Computed values

According to PET-OMAD-S (machine-learned potential), a freestanding sheet of In3GaSe3S (isotropic in-plane strain of -0.75%) (remark: without LO-TO splitting) has a highest zone-center phonon frequency of 298 cm⁻¹.

At the MACE-MPA-0+D3(BJ) (machine-learned potential) level, B3P2As in I-4m2 (-0.5% uniaxial strain along [100]) (remark: without LO-TO splitting) shows a highest zone-center phonon frequency of 602 cm⁻¹.

At the MACE-MPA-0 (machine-learned potential) level, SnSi7C8 in P3m1 (remark: without LO-TO splitting) shows a highest zone-center phonon frequency of 857 cm⁻¹.

According to PET-MAD-S 1.6 (machine-learned potential), Sb3Ga4As7 in R3m (remark: doubtful: the cells may differ in a second way, such as a distortion that only some of them made, so their differences needn't come from the stated change; without LO-TO splitting) has a highest zone-center phonon frequency of 267 cm⁻¹.